Task: estimate the RPBE//r2SCAN+rVV10 result for initially clean rutile TiO2(110) with 5.2 O atoms per nm² each replaced by 2 Br atoms (surface unit cell of 1.15 nm²) (remark: a rebuilt layer, which a real surface needn't reach; sensitive to the slab's thickness).
Answer: shift of the vacuum level from the unmodified surface (against the potential deep in the slab) 0.90 eV

Task: estimate the r2SCAN+rVV10 result for the clean monoclinic HfO2(-111) surface after O-to-S exchange at 10.7 sites per nm² (surface unit cell of 1.31 nm²) (remark: a rebuilt layer, which a real surface needn't reach).
Answer: shift of the vacuum level from the unmodified surface (against the potential deep in the slab) 1.18 eV